First-principles data

CrF$_3$ (space group Pm-3m, cubic); HSE; maximum absolute site-projected moment within Cr spheres: 2.42 Bohr magnetons; vs measured: CrF3 (rhombohedral VF3 type, R-3c): ordered moment = 3 μB (for Cr, neutron diffraction)
CoSr$_2$TlO$_5$ (space group Cmc2$_1$, orthorhombic); HSE; maximum absolute site-projected moment within Co spheres: 2.83 Bohr magnetons; maximum absolute site-projected moment within O spheres: 0.33 Bohr magnetons